an O vacancy near the interface of amorphous ZrO2 on amorphous Al2O3, 0.6 Å into the amorphous ZrO2 from interface 2, at a site bonded to 1 Al + 3 Zr by TASK (remark: one site in one model; a metastable level in HSE06; the same calculation in HSE06 missed its lab check) -> transition level above valence band of amorphous ZrO2 (+1/0) 3.15 eV